Compound, Symmetry, Functional, Shear modulus [GPa], E [GPa]
K2Cu4NiCoS5, I-4m2, r2SCAN, 25, 64
ScBi, P63/mmc, r2SCAN+rVV10, 39.5, 98.6
Pa2IrAl3, P63/mmc, r2SCAN, 75, 190
SrCaS2, P4/nmm, r2SCAN, 38, 93
SrCrN2, I-42d, r2SCAN, 34, 93
BiVO4, C2, r2SCAN, 21, 48
CaPb3Se4, Pm-3m, r2SCAN+rVV10, 31, 77
CaY2Po4, Cmcm, r2SCAN+rVV10, 19, 49
WReCo2B2, Pmn21, r2SCAN, 199, 504
Ba2Hg6Sc3CrOs4O24, R-3, r2SCAN+rVV10, 73, 193
SrCeMnCrO6, P21, r2SCAN+U, 76, 196
AuNbN2, R-3m, r2SCAN, 72, 193